Calculated properties

Within GGA-PBE, ZnCd3Te4 [P-43m] (remark: doubtful: it includes the strain energy of another functional's geometry) is found to have an enthalpy of mixing ΔH_mix from the F-43m end members CdTe and ZnTe of 6.454 meV per atom. Zn3CdTe4 [P-43m] was studied in r2SCAN0 (remark: doubtful: it includes the strain energy of another functional's geometry), where its enthalpy of mixing ΔH_mix from the F-43m end members CdTe and ZnTe equals 9.928 meV per atom. Within r2SCAN0, tetragonal ZnCdTe2 [#115] (remark: doubtful: it includes the strain energy of another functional's geometry) is found to have an enthalpy of mixing ΔH_mix from the F-43m end members CdTe and ZnTe of 10.97 meV per atom.